Computed values

Crystal & Symmetry & Case & Functional & Result \\
\hline
Cu2Sb-type MnAlGe & P4/nmm & (100) surface, 5.8 Å film & DFT (PBEsol) & specific surface energy 1.71 J/m^2 \\
NiWTi₂Si₄ & #6 & - & DFT (PBEsol) & mean atomic volume 13.9 Å3/atom \\